Computed values

According to DFT (r2SCAN), an O atom (bonded to 1 Ga and 2 Zn; 3.27 Å from the defect) at an O vacancy (charge 0; the missing O was bonded to 3 Ga; nearest metals Ga at 1.5 Å, Ga at 1.9 Å, Ga at 2.2 Å, Ga at 3.1 Å and Zn at 3.4 Å) in amorphous GaZnO_x (Ga/Zn = 2/1) (remark: such values missed their lab check; a learned potential made the glass; includes a lasting rearrangement of the glass) has an oxygen-17 quadrupolar coupling C_Q of 4.42 MHz and an asymmetry parameter η of the electric field gradient tensor of 0.49. At the DFT (r2SCAN) level, an O atom (bonded to 1 In, 1 Ga and 1 Zn; 3.14 Å from the defect) at an O vacancy with one H 2.9 Å away (charge -1; as H on metal; the missing O was bonded to 2 In, 1 Ga and 1 Zn; the metals nearest to the vacant site are Ga at 1.6 Å, In at 1.9 Å, Zn at 2.3 Å, In at 2.3 Å and Zn at 3.0 Å) in amorphous In-Ga-Zn oxide (In:Ga:Zn = 2:1:1) (remark: such values missed their lab check; a learned potential made the glass; it may ionize in a larger cell; metals trap two of the electrons, and in HSE06 such forms are almost never as stable as charge +1) shows an oxygen-17 quadrupolar coupling C_Q of 5.62 MHz and an asymmetry parameter η of the electric field gradient tensor of 0.78. At the HSE06 on r2SCAN geometries level, an O atom (bonded to 4 Zn; 3.05 Å from the defect) at an O vacancy (charge +2; the missing O was bonded to 1 In, 1 Ga and 2 Zn; nearest metals Zn at 2.2 Å, Ga at 2.3 Å, Zn at 2.4 Å, In at 2.6 Å and Zn at 3.4 Å) in amorphous InGaZnO_x (In/Ga/Zn molar ratio 2/1/3) (remark: such values missed their lab check; a learned potential made the glass) shows an oxygen-17 quadrupolar coupling C_Q of -1.86 MHz. According to DFT (r2SCAN), an O atom (bonded to 1 In, 1 Ga and 1 Zn; 3.83 Å from the defect) at an O vacancy holding one H (charge +1; as H on metal; the missing O was bonded to 1 Ga and 3 Zn; nearest metals Ga at 1.8 Å, Zn at 2.1 Å, Zn at 2.4 Å, Zn at 2.5 Å and In at 3.2 Å) in amorphous InGaZnO_x (In/Ga/Zn molar ratio 3/2/1) (remark: such values missed their lab check; a learned potential made the glass) has an oxygen-17 quadrupolar coupling C_Q of 4.97 MHz and an asymmetry parameter η of the electric field gradient tensor of 0.56. At the LAK on r2SCAN geometries level, an O atom (bonded to 1 In and 3 Zn; 2.87 Å from the defect) at an O vacancy holding one H (charge +1; as H on metal; the missing O was bonded to 2 In and 1 Zn; nearest metals Zn at 2.0 Å, In at 2.1 Å, In at 2.5 Å, Zn at 2.8 Å and Zn at 3.2 Å) in amorphous InZnO_x (In/Zn = 1/5) (remark: such values missed their lab check; a learned potential made the glass) shows an oxygen-17 quadrupolar coupling C_Q of -2.03 MHz. At the DFT (r2SCAN) level, an O atom (bonded to 3 In and 1 Zn; 3.69 Å from the defect) at an O vacancy with one H 3.6 Å away (charge -1; as H on metal; the missing O was bonded to 2 In and 1 Zn; the metals nearest to the vacant site are In at 1.6 Å, In at 2.1 Å, In at 2.2 Å, Zn at 2.6 Å and Zn at 3.1 Å) in amorphous InGaZnO_x (In/Ga/Zn molar ratio 3/1/1) (remark: such values missed their lab check; a learned potential made the glass; it may ionize in a larger cell; metals trap two of the electrons, and in HSE06 such forms are almost never as stable as charge +1) shows an oxygen-17 quadrupolar coupling C_Q of 3.04 MHz and an asymmetry parameter η of the electric field gradient tensor of 0.75. According to LAK on r2SCAN geometries, an O atom (bonded to 1 In and 2 Ga; 3.13 Å from the defect) at an O vacancy (charge +2; the missing O was bonded to 1 In, 1 Ga and 1 Zn; nearest metals Zn at 1.9 Å, In at 2.2 Å, Zn at 2.5 Å, Ga at 3.1 Å and Zn at 3.4 Å) in amorphous InGaZnO₄ cooled from the melt at 270 K/ps (remark: such values missed their lab check; a learned potential made the glass; includes a lasting rearrangement of the glass; the sign means little, as η is near 1) has an oxygen-17 quadrupolar coupling C_Q of -2.43 MHz. According to DFT (r2SCAN), an O atom (bonded to 4 In; 3.64 Å from the defect) at interstitial H (charge -1; as a hydroxyl; nearest metals In at 2.6 Å, In at 3.0 Å, In at 3.0 Å, In at 3.3 Å and In at 3.3 Å) in amorphous InZnO_x (In/Zn = 5/1) (remark: such values missed their lab check; a learned potential made the glass; the structure isn't a minimum in HSE06; it may ionize in a larger cell; metals trap two of the electrons, and in HSE06 such forms are almost never as stable as charge +1; includes a lasting rearrangement of the glass) has an oxygen-17 quadrupolar coupling C_Q of 1.15 MHz and an asymmetry parameter η of the electric field gradient tensor of 0.36. According to HSE06 on r2SCAN geometries, an O atom (bonded to 1 In and 2 Ga; 4.00 Å from the defect) at an O vacancy holding one H (charge +1; as H on metal; the missing O was bonded to 3 Ga; nearest metals Ga at 2.0 Å, Ga at 2.1 Å, Ga at 2.2 Å, In at 3.5 Å and In at 3.7 Å) in amorphous InGaO_x (In/Ga = 1/5) (remark: such values missed their lab check; a learned potential made the glass) has an oxygen-17 quadrupolar coupling C_Q of 5.09 MHz. According to DFT (r2SCAN), an O atom (bonded to 1 In, 1 Ga and 2 Zn; 3.58 Å from the defect) at an O vacancy (charge +2; the missing O was bonded to 1 Ga and 2 Zn; nearest metals Zn at 2.1 Å, Zn at 2.3 Å, Ga at 2.9 Å, Zn at 3.1 Å and Zn at 3.2 Å) in amorphous InGaZnO_x (In/Ga/Zn molar ratio 1/1/4) (remark: such values missed their lab check; a learned potential made the glass) has an oxygen-17 quadrupolar coupling C_Q of 3.07 MHz and an asymmetry parameter η of the electric field gradient tensor of 0.24. According to DFT (r2SCAN), an O atom (bonded to 1 In and 3 Zn; 2.79 Å from the defect) at interstitial H (charge +1; as a hydroxyl; nearest metals Zn at 2.3 Å, Zn at 2.5 Å, In at 2.6 Å, In at 2.9 Å and Zn at 2.9 Å) in amorphous InZnO_x (In/Zn = 1/3) (remark: such values missed their lab check; a learned potential made the glass; includes a lasting rearrangement of the glass) has an oxygen-17 quadrupolar coupling C_Q of 2.26 MHz and an asymmetry parameter η of the electric field gradient tensor of 0.53. At the LAK on r2SCAN geometries level, an O atom (neighbours Ga at 1.85 Å (which has 5 O), Ga at 1.97 Å (4 O), In at 2.17 Å (5 O), In at 2.54 Å (6 O); 2.48 Å from the defect) at an O vacancy holding two H (charge 0; as two H on metals; the missing O was bonded to 2 In and 2 Ga; nearest metals Ga at 2.2 Å, Ga at 2.2 Å, In at 2.3 Å, In at 2.8 Å and In at 3.4 Å) in amorphous InGaO_x (In/Ga = 1/1) (remark: such values missed their lab check; a learned potential made the glass; the sign means little, as η is near 1) shows an oxygen-17 quadrupolar coupling C_Q of -1.72 MHz and an asymmetry parameter η of the electric field gradient tensor of 0.93. According to LAK on r2SCAN geometries, an O atom (bonded to 2 Ga and 1 Zn; 3.56 Å from the defect) at an O vacancy holding one H (charge +1; as H on metal; the missing O was bonded to 3 Ga; nearest metals Ga at 1.9 Å, Ga at 2.0 Å, Ga at 2.3 Å, Ga at 3.4 Å and Ga at 3.4 Å) in amorphous Ga-Zn oxide (Ga:Zn = 5:1) (remark: such values missed their lab check; a learned potential made the glass) has an oxygen-17 quadrupolar coupling C_Q of 3.67 MHz. According to DFT (r2SCAN), an O atom (bonded to 1 In and 3 Zn; 2.92 Å from the defect) at an O vacancy (charge +2; the missing O was bonded to 1 In and 3 Zn; nearest metals Zn at 2.0 Å, Zn at 2.1 Å, Zn at 2.5 Å, In at 2.8 Å and In at 2.9 Å) in amorphous InZnO_x (In/Zn = 1/2) (remark: such values missed their lab check; a learned potential made the glass; includes a lasting rearrangement of the glass) has an oxygen-17 quadrupolar coupling C_Q of 2.30 MHz and an asymmetry parameter η of the electric field gradient tensor of 0.88. At the HSE06 on r2SCAN geometries level, an O atom (bonded to 2 Ga and 1 Zn; 2.83 Å from the defect) at an O vacancy holding two H (charge +2; as one H on metal and a hydroxyl; the missing O was bonded to 2 Ga and 1 Zn; nearest metals Ga at 1.9 Å, Ga at 1.9 Å, Ga at 3.5 Å, Zn at 3.8 Å and Ga at 3.8 Å) in amorphous GaZnO_x (Ga/Zn = 1/1) (remark: such values missed their lab check; a learned potential made the glass; includes a lasting rearrangement of the glass; the sign means little, as η is near 1) shows an oxygen-17 quadrupolar coupling C_Q of 5.18 MHz. According to r2SCAN with semicore states, an O atom (bonded to 3 Ga at 1.87 to 1.91 Å) (the lower in coupling of 2 such) in amorphous Ga₂O₃ (a-Ga₂O₃) (defect-free, quenched sample 5) (remark: such values missed their lab check; a learned potential made the glass) has an oxygen-17 quadrupolar coupling C_Q of 5.55 MHz. According to HSE06 on r2SCAN geometries, an O atom (bonded to 1 Ga and 3 Zn; 3.58 Å from the defect) at interstitial H (charge +1; as a hydroxyl; nearest metals Zn at 2.5 Å, Ga at 2.7 Å, In at 2.8 Å, Zn at 3.0 Å and Zn at 3.1 Å) in amorphous InGaZnO_x (In/Ga/Zn molar ratio 1/3/6) (remark: such values missed their lab check; a learned potential made the glass; the sign means little, as η is near 1) has an oxygen-17 quadrupolar coupling C_Q of -2.93 MHz. At the HSE06 on r2SCAN geometries level, an O atom (bonded to 2 In and 2 Ga; 2.72 Å from the defect) at an O vacancy (charge 0; the missing O was bonded to 1 In and 2 Ga; nearest metals Ga at 1.6 Å, In at 1.9 Å, Ga at 2.4 Å, Zn at 2.8 Å and In at 3.6 Å) in amorphous InGaZnO_x (In/Ga/Zn molar ratio 1/2/1) (remark: such values missed their lab check; a learned potential made the glass) shows an oxygen-17 quadrupolar coupling C_Q of -2.14 MHz. At the LAK on r2SCAN geometries level, an O atom (bonded to 3 In; 2.70 Å from the defect) at an O vacancy (charge +2; the missing O was bonded to 4 In; nearest metals In at 2.3 Å, In at 2.5 Å, In at 2.5 Å, In at 3.1 Å and In at 3.6 Å) in amorphous InGaZnO_x (In/Ga/Zn molar ratio 10/1/1) (remark: such values missed their lab check; a learned potential made the glass) shows an oxygen-17 quadrupolar coupling C_Q of 4.55 MHz. At the LAK on r2SCAN geometries level, an O atom (bonded to 2 In and 1 Ga; 3.83 Å from the defect) at an O vacancy holding one H (charge -1; as H on metal; the missing O was bonded to 3 In; nearest metals In at 1.8 Å, In at 2.3 Å, In at 2.5 Å, Zn at 2.9 Å and Ga at 3.0 Å) in amorphous InGaZnO_x (In/Ga/Zn molar ratio 2/3/1) (remark: such values missed their lab check; a learned potential made the glass; metals trap two of the electrons, and in HSE06 such forms are almost never as stable as charge +1) shows an oxygen-17 quadrupolar coupling C_Q of 4.71 MHz. At the DFT (r2SCAN) level, an O atom (bonded to 1 Ga and 3 Zn; 3.63 Å from the defect) at interstitial H (charge -1; as H on metal; nearest metals Zn at 1.6 Å, Zn at 1.7 Å, In at 3.1 Å, In at 3.4 Å and Zn at 3.4 Å) in amorphous InGaZnO_x (In/Ga/Zn molar ratio 5/1/6) (remark: such values missed their lab check; a learned potential made the glass; usually not the lowest form at this charge; includes a lasting rearrangement of the glass) shows an oxygen-17 quadrupolar coupling C_Q of -2.77 MHz and an asymmetry parameter η of the electric field gradient tensor of 0.39. According to DFT (r2SCAN), an O atom (bonded to 2 In and 2 Zn; 3.07 Å from the defect) at interstitial H (charge +1; as a hydroxyl; nearest metals In at 2.5 Å, In at 2.6 Å, Zn at 2.6 Å, In at 2.7 Å and Zn at 2.7 Å) in amorphous InGaZnO_x (In/Ga/Zn molar ratio 5/1/3) (remark: such values missed their lab check; a learned potential made the glass) has an oxygen-17 quadrupolar coupling C_Q of -2.32 MHz and an asymmetry parameter η of the electric field gradient tensor of 0.81. At the r2SCAN with semicore states level, an O atom (bonded to 2 In and 1 Ga at 1.87 to 2.10 Å) in amorphous InGaZnO_x (In/Ga/Zn molar ratio 4/1/1) (defect-free, quenched sample 6) (remark: such values missed their lab check; a learned potential made the glass) shows an oxygen-17 quadrupolar coupling C_Q of 4.44 MHz. At the HSE06 on r2SCAN geometries level, an O atom (bonded to 3 In; 2.43 Å from the defect) at an O vacancy with one H 2.6 Å away (charge -1; as H on metal; the missing O was bonded to 3 In; the metals nearest to the vacant site are In at 1.6 Å, In at 2.2 Å, In at 2.5 Å, In at 2.8 Å and Ga at 3.0 Å) in amorphous InGaO_x (In/Ga = 3/1) (remark: such values missed their lab check; a learned potential made the glass; it may ionize in a larger cell; metals trap two of the electrons, and in HSE06 such forms are almost never as stable as charge +1) shows an oxygen-17 quadrupolar coupling C_Q of 6.20 MHz. According to HSE06 on r2SCAN geometries, an O atom (neighbours Ga at 1.80 Å (which has 4 O), Ga at 1.90 Å (4 O), In at 2.20 Å (5 O); 2.41 Å from the defect) at interstitial H (charge -1; as H on metal; nearest metals Ga at 1.7 Å, In at 1.9 Å, In at 2.4 Å, Ga at 2.9 Å and Ga at 3.4 Å) in amorphous InGaO_x (In/Ga = 1/2) (remark: such values missed their lab check; a learned potential made the glass; usually not the lowest form at this charge) has an oxygen-17 quadrupolar coupling C_Q of 3.49 MHz and an asymmetry parameter η of the electric field gradient tensor of 0.73. According to DFT (r2SCAN), an O atom (bonded to 4 Zn; 3.51 Å from the defect) at an O vacancy (charge +2; the missing O was bonded to 4 Zn; nearest metals Zn at 2.1 Å, Zn at 2.4 Å, Zn at 2.5 Å, Zn at 2.5 Å and Zn at 3.0 Å) in amorphous Ga-Zn oxide (Ga:Zn = 1:5) (remark: such values missed their lab check; a learned potential made the glass) has an oxygen-17 quadrupolar coupling C_Q of -1.24 MHz and an asymmetry parameter η of the electric field gradient tensor of 0.70. According to LAK on r2SCAN geometries, an O atom (of a hydroxyl; neighbours Zn at 1.94 Å (which has 4 O), Zn at 2.11 Å (4 O); H at 0.974 Å; 0.97 Å from the defect) at interstitial H (charge -1; as a hydroxyl; nearest metals Zn at 2.4 Å, Ga at 2.6 Å, Zn at 2.6 Å, Ga at 2.6 Å and Zn at 3.0 Å) in amorphous GaZnO_x (Ga/Zn = 1/2) (remark: such values missed their lab check; a learned potential made the glass; metals trap two of the electrons, and in HSE06 such forms are almost never as stable as charge +1; the sign means little, as η is near 1) has an oxygen-17 quadrupolar coupling C_Q of -5.43 MHz and an asymmetry parameter η of the electric field gradient tensor of 0.99. At the LAK on r2SCAN geometries level, an O atom (bonded to 2 In and 1 Ga; 3.52 Å from the defect) at an O vacancy holding one H (charge +1; as H on metal; the missing O was bonded to 3 In and 1 Ga; nearest metals In at 2.2 Å, In at 2.2 Å, In at 2.2 Å, Ga at 2.3 Å and Ga at 4.0 Å) in amorphous InGaO_x (In/Ga = 2/1) (remark: such values missed their lab check; a learned potential made the glass) shows an oxygen-17 quadrupolar coupling C_Q of 4.80 MHz. At the r2SCAN with semicore states level, an O atom (bonded to 3 In and 1 Zn at 2.04 to 2.41 Å) in amorphous InZnO_x (In/Zn = 2/1) (defect-free, quenched sample 4) (remark: such values missed their lab check; a learned potential made the glass) shows an oxygen-17 quadrupolar coupling C_Q of 4.32 MHz. According to LAK on r2SCAN geometries, an O atom (bonded to 2 In and 2 Ga at 1.97 to 2.16 Å) in amorphous InGaZnO_x (In/Ga/Zn molar ratio 1/4/1) (defect-free, quenched sample 3) (remark: such values missed their lab check; a learned potential made the glass) has an oxygen-17 quadrupolar coupling C_Q of -2.55 MHz.